First-principles data

Crystal, Space group, System, Theory, Remark, Result
bare bixbyite Y2O3(111), -, "etch step *OH + *OH → *O + H2O(g) (H2O forming from OH and a neighbouring OH; once the site has reacted with 2 HBr), 1.94 nm² cell", r²SCAN+rVV10, the initial surface may have a lower form, zero-point correction to the reaction energy to the separated products -0.07 eV
monoclinic HfO2, P21/c, "vanadium (V, which isn't a vacancy) on Hf's site, charge 0, spin 1/2, about C1 symmetry, nucleus: Hf with 7 O at 2.04 to 2.24 Å, 3.39 Å from the atom with the most spin", PBEsol on HSE06 geometries, -, net unpaired spin inside the atomic Voronoi polyhedron 0.004 electrons